| formula | case | method | remark | result |
|---|---|---|---|---|
| an adlayer of MoCp on Si-terminated hexagonal MoSi2(10-11) | 1.78 nm² cell | rev-vdW-DF2 | not checked against measurements; the surface itself rearranges | average formation energy per adsorbate at a coverage of 3.4 nm⁻², relative to bulk Mo and gas-phase CH<sub>4</sub> and H<sub>2</sub> 4.45 eV; average formation energy per adsorbate at a coverage of 4.5 nm⁻², relative to bulk Mo and gas-phase CH<sub>4</sub> and H<sub>2</sub> 5.14 eV |
| an adlayer of atomic I on Si-terminated Mo5Si3(110) | 1.01 nm² cell | rev-vdW-DF2 | not checked against measurements | adlayer formation energy per adsorbate at 7.0/nm², with gas-phase I2 as the reference state -1.47 eV; adlayer formation energy per adsorbate at 8.0/nm², with gas-phase I2 as the reference state -1.28 eV; adlayer formation energy per adsorbate at 9.0/nm², with gas-phase I2 as the reference state -1.02 eV |
| an adlayer of Me-amd on Ni/Si-terminated NiSi(111) | 1.16 nm² cell, Me-amd: N,N'-dimethylacetamidinate | rev-vdW-DF2 | not checked against measurements | average formation energy per adsorbate at a coverage of 0.9 nm⁻², relative to gas-phase CH<sub>4</sub>, NH<sub>3</sub> and H<sub>2</sub> 2.38 eV; average formation energy per adsorbate at a coverage of 1.7 nm⁻², relative to gas-phase CH<sub>4</sub>, NH<sub>3</sub> and H<sub>2</sub> 2.53 eV; average formation energy per adsorbate at a coverage of 2.6 nm⁻², relative to gas-phase CH<sub>4</sub>, NH<sub>3</sub> and H<sub>2</sub> 2.60 eV; average formation energy per adsorbate at a coverage of 3.5 nm⁻², relative to gas-phase CH<sub>4</sub>, NH<sub>3</sub> and H<sub>2</sub> 3.02 eV |
| an adlayer of NH2 on Si-terminated TaSi2(10-12) | 1.53 nm² cell | optB88-vdW//rev-vdW-DF2 | not checked against measurements | mean energy of formation per adsorbate from NH<sub>3</sub>(g) and H<sub>2</sub>(g) at 0.7 per nm² -1.24 eV; mean energy of formation per adsorbate from NH<sub>3</sub>(g) and H<sub>2</sub>(g) at 2.0 per nm² -1.19 eV; mean energy of formation per adsorbate from NH<sub>3</sub>(g) and H<sub>2</sub>(g) at 3.9 per nm² -1.02 eV |